crystal; space group; functional; average volume per atom [Å³ per atom]
LiIrGa; P63/mmc; r²SCAN; 12.8